Formula	System	Method	Ground-state Bader charge of Al [e]	Δq_Bader(Al) relative to the pristine bulk [e]
corundum (aluminum oxide)	Zr at the Al position neighboring Zr at the Al position, charge -2, atom: Al with 6 O at 1.72 to 2.07 Å, 3.3 Å from the defect	r2SCAN meta-GGA	2.50	-0.01